compound	case	functional	remark	result
H-covered Si(110) surface, apart from the reacting sites	reaction Ge2H6(g) → Ge2H5* + H* (dissociative adsorption) at two bonded surface atoms (bare Si and bare Si), 1.25 nm² supercell	RPBE//r2SCAN+rVV10	not checked against measurements	adsorption energy before reaction (negative if bound) 0.16 eV; reaction energy (from the separated reactants to the product, at the best site found) -1.78 eV
amorphous SiO2 presenting 1.4 free OH per nm²	ligand transfer O* + CCl4 → O-CCl3* + Cl*, which hands Cl to a top Si atom (originally bonded to 4 O), 1.45 nm² supercell	HSE06-D3(BJ)//r2SCAN+rVV10	not checked against measurements; one patch of a glass that a learned potential made; the site is in a strained three-membered ring; the surface is metastable, as it has a lower form	adsorption energy before reaction (negative if bound) -0.62 eV; reaction energy (from the separated reactants to the product) -1.78 eV